Calculated properties

Crystal	Symmetry	Case	Theory	Remark	Distance from the Ag atom to its nearest neighbour, Ge (charge +1) [Å]	Displacement of the Ag atom from the lattice site (charge +1) [Å]
zinc-blende GeSi	F-43m	Ag on Si's site	DFT-r2SCAN	this charge state isn't settled	2.47	0.08